Formula & Space group & System & Functional & Remark & Relative energy vs. the P3m1 ordering with 7% heteroatomic pairs [meV per atom] \\
\hline
ordered WSe0.5Te1.5 & P-6m2 & P3m1 configuration, 0% heteroatomic pairs & HSE & doubtful: it includes the strain energy of another functional's geometry & 2.429 \\